First-principles data

- In-Cu-Au compound In2CuAu [#38]: HSE06 mean atomic volume 19.9 Å^3/atom